Simulation summary

Calculations on GaSb (Cmc2_1) ((10-10) biaxial strain, ε∥ = -1%) with PBEsol yield an a-axis length of 4.264 Å, a lattice constant b of 7.511 Å and a c-axis lattice parameter of 7.026 Å.